Calculated properties

Q: What does r2SCAN give for a HgZn$_4$Ga$_{16}$Ge$_3$As$_{24}$(001) slab (space group P2) (slab: large)?
A: The H adsorption energy (r2SCAN) is -0.44 eV, the O adsorption energy (r2SCAN) is 0.30 eV and the E$_{ads}$(H) − E$_{ads}$(O) (r2SCAN) is -0.74 eV.

Q: What does r2SCAN give for a Ni$_{26}$Bi$_{15}$S$_{16}$(001) slab (space group Pm)?
A: The H adsorption energy (r2SCAN) is -0.27 eV, the CO adsorption energy using the regularized-restored SCAN (r²SCAN) functional is -1.54 eV and the ΔE(H*) − ΔE(CO*) computed with r2SCAN is 1.27 eV.

Task: estimate the r2SCAN result for a Hf$_3$Os$_2$AuBi(001) slab (space group I4/mmm) (slab: large).
Answer: H adsorption energy (r2SCAN) 0.23 eV

Task: estimate the r2SCAN result for ScHf$_5$N$_4$ (space group C2/m).
Answer: H adsorption energy (r2SCAN) -1.01 eV